Calculated properties

compound & functional & remark & standard deviation over sites of the Fermi level at which charge states +1 and 0 have equal formation energy [eV] & standard deviation over sites of the Fermi level at which charge states 0 and -1 have equal formation energy [eV] & standard deviation over sites of the (+1/0) transition level above the valence band maximum [eV] & standard deviation over sites of the (0/-1) transition level above the valence band maximum [eV] \\
\hline
N on O's site in amorphous InGaZnO4 of low density (5.24 g/cm³) & DFT-HSE06 & a learned potential made the glass; not checked against measurements, and a related check on crystals missed; a single hole may be bound too weakly & 0.37 & 0.35 & 0.37 & 0.36 \\